Task: estimate the RPBE-D3//r2SCAN+rVV10 result for H2O adsorbed on hydroxylated hexagonal La2O3(0001) with 10.0 OH per nm² (intact molecule, surface coverage 0.83 nm^-2) (remark: not checked against measurements; one of several forms of this termination; the surface is metastable, as it has a lower form).
Answer: adsorption energy (negative if bound) -0.74 eV

Q: What does r2SCAN-D4//PBE0-D3(BJ) give for the gas-phase reaction MnBr3 → MnBr2 + Br?
A: The bond dissociation enthalpy at 298 K is 167.2 kJ/mol.